First-principles data

1. Pb2TeSe4S2 in C2: DFT (LDA) lowest optical phonon at the zone centre (negative if imaginary) 49.62 cm⁻¹
2. Cu2SnBr6 in R-3, at 2 GPa: PET-MAD-S 1.6+D3(BJ) (machine-learned potential) lowest optical phonon at the zone centre (negative if imaginary) 36.79 cm⁻¹
3. PdIn in Pm-3m, +1.5% uniaxial strain along [111]: DFT (r2SCAN) lowest optical phonon at the zone centre (negative if imaginary) 126.4 cm⁻¹
4. iron silicide Fe3Si in Fm-3m, -3.6% uniaxial deformation along [110]: MACE-MPA-0 (machine-learned potential) lowest optical phonon at the zone centre (negative if imaginary) 191.6 cm⁻¹
5. Sr2Pd2Ag in Immm, +0.75% shear strain between [010] and [100]: MACE-MPA-0 (machine-learned potential) lowest optical phonon at the zone centre (negative if imaginary) 64.56 cm⁻¹
6. BeAl2Te3Se in P1, -3% uniaxial deformation along [100]: DFT (r2SCAN) lowest optical phonon at the zone centre (negative if imaginary) 77.35 cm⁻¹, mean electronic relative permittivity 6.826, long-wavelength refractive index (mean over directions) 2.613
7. Mg3Zn5S5Te3 in P3m1: PET-OMat-S (machine-learned potential) lowest optical phonon at the zone centre (negative if imaginary) 20.07 cm⁻¹, mean lattice thermal conductivity at 300 K 3.651 W/(m K), lattice thermal conductivity across the c axis at 300 K 4.543 W/(m K), lattice thermal conductivity along the c axis at 300 K 1.867 W/(m K), mean lattice thermal conductivity at 300 K with a single isotope of each element 3.740 W/(m K)
8. Ga3NAs2 in P3m1: hybrid DFT (HSE06) lowest optical phonon at the zone centre (negative if imaginary) 57.86 cm⁻¹